DFT results

## Cu3KS2 in C2/m
PBE results
formation enthalpy: -0.47 eV atom⁻¹

## Ga2NiCo in Fm-3m, no spin
r2SCAN results
formation enthalpy: -0.22 eV atom⁻¹

## Sn6NiSc2 in Cmmm
r2SCAN results
formation enthalpy: -0.36 eV atom⁻¹

## TlTi3 in Pm-3m, no spin
r2SCAN results
formation enthalpy: -0.01 eV atom⁻¹

## SrAu3 in P63/mmc
PBE results
formation enthalpy: -0.50 eV atom⁻¹

## Ir3SBr7 in P3m1
vdW-DF3-opt2 results
formation enthalpy: -0.26 eV atom⁻¹

## Pb2Pt in I4/mcm
r2SCAN+rVV10 results
formation enthalpy: -0.17 eV atom⁻¹

## GeNb2O7 in C2/c
PBEsol results
formation enthalpy: -2.38 eV atom⁻¹

## RuFeF6 in R-3
r2SCAN+rVV10 results
formation enthalpy: -2.24 eV atom⁻¹

## AuFrO2 in Cmcm
r2SCAN results
formation enthalpy: -0.85 eV atom⁻¹

## VLiO2 in I4_1/amd
r2SCAN+U results
formation enthalpy: -2.46 eV atom⁻¹

## Mn3GeN4 in I-42m
r2SCAN results
formation enthalpy: -0.39 eV atom⁻¹

## Co2Cs3F10 in Pm
r2SCAN+U results
formation enthalpy: -2.44 eV atom⁻¹

## Zn4KSb3 in P4/mmm
r2SCAN results
formation enthalpy: -0.21 eV atom⁻¹

## VTh2CrS6 in P2_1/m
r2SCAN results
formation enthalpy: -1.83 eV atom⁻¹

## InKP2S7 in C2
r2SCAN results
formation enthalpy: -0.64 eV atom⁻¹

## Sn2InBi3Se8 in C2/m
r2SCAN+rVV10 results
formation enthalpy: -0.48 eV atom⁻¹

## Be4CsP3 in P4/mmm
r2SCAN results
formation enthalpy: -0.46 eV atom⁻¹

## Pb2S3 in Pnma
r2SCAN+rVV10 results
formation enthalpy: -0.35 eV atom⁻¹

## SrCrO3 in P4/mmm
r2SCAN results
formation enthalpy: -2.68 eV atom⁻¹

## Rb2Li3InTe4 in C222
PBE results
formation enthalpy: -0.95 eV atom⁻¹

## HgNO2 in P2_1/c
r2SCAN+rVV10 results
formation enthalpy: -0.23 eV atom⁻¹

## Sn2Ti9B4S5 in P3m1
PBE results
formation enthalpy: -1.11 eV atom⁻¹

## VKBr3 in P6_3/mmc
r2SCAN+U+rVV10 results
formation enthalpy: -1.51 eV atom⁻¹